{"formula": "rhombohedral NiGeO3(11-20) slab", "sg": "R-3", "case": "slab thickness = 7.4 Å", "xc": "HSE06 hybrid DFT", "mean nearest-neighbor separation [angstrom]": 1.845, "geometric slab thickness excluding atomic radii [angstrom]": 6.990, "minimum nearest-neighbour distance [angstrom]": 1.720}
{"formula": "monoclinic Nb3HfCN2", "sg": "C2", "case": "Mo_Nb defect (site 3 of 3), 1 of 15 replaced", "xc": "r2SCAN meta-GGA", "substitutional energy [eV]": 1.04}
{"formula": "tetragonal BiBa2", "sg": "I4/mmm", "case": "Sn_Bi defect, 10% Sn-doped", "xc": "DFT-LDA", "density of states N(E) averaged over approximately EF ± 0.4 eV [states/eV per atom]": 0.533}
{"formula": "monoclinic Pd2PtIrGe4", "sg": "Pm", "xc": "r2SCAN meta-GGA", "transverse wave speed cT in a polycrystalline solid [km s⁻¹]": 2.409, "ΘD (elastic) [K]": 318.6}